Simulation summary

| Formula | Symmetry | System | Theory | Remark | Surface energy σ [J m-2] |
|---|---|---|---|---|---|
| orthorhombic CdBeSe$_2$ | Pmc2$_1$ | (110) slab, 13.5 Å slab | PBEsol+D3(BJ) | doubtful: it includes the strain energy of another functional's geometry | 0.57 |
| Zr2Si | I4/mmm | (001) surface, 7.6 Å film | DFT-r2SCAN | - | 1.85 |
| tetragonal InRuSc | I4mm | (110) slab, 7.1 Å slab | DFT-r2SCAN | - | 1.55 |
| tetragonal Al$_2$Ga$_2$Mg | I4/mmm | (100) slab, 8.2 Å slab | DFT-r2SCAN | - | 0.83 |
| tetragonal PdTi$_2$Si$_2$ | P4/mbm | (100) slab, 9.3 Å slab | optB86b-vdW | doubtful: it includes the strain energy of another functional's geometry | 2.33 |
| trigonal ZrHf$_2$C$_2$N | P-3m1 | (11-20) slab, 4.9 Å slab | DFT-PBEsol | - | 3.68 |
| orthorhombic Ga$_2$CuSc | Cmcm | (010) slab, 9.6 Å slab | PET-OMAD-S (machine-learned potential) | - | 1.22 |
| Cu3Au-type Ir$_3$V | - | (311) slab, 5.7 Å slab | DFT-PBEsol | - | 3.63 |